* amorphous In-Ga-Zn oxide (In:Ga:Zn = 1:1:4), O atom (bonded to 1 Ga and 3 Zn at 1.87 to 2.06 Å), defect-free, quenched sample 4: LAK on r²SCAN geometries (remark: such values missed their lab check; a learned potential made the glass) C_Q (e²qQ/h) of ¹⁷O -3.27 MHz
* amorphous indium gallium zinc oxide with an atomic ratio of In:Ga:Zn = 1:4:1, O atom (bonded to 2 Ga and 1 Zn at 1.81 to 1.94 Å), defect-free, melt-quenched sample 2: r²SCAN with semicore states (remark: such values missed their lab check; a learned potential made the glass) C_Q (e²qQ/h) of ¹⁷O 4.82 MHz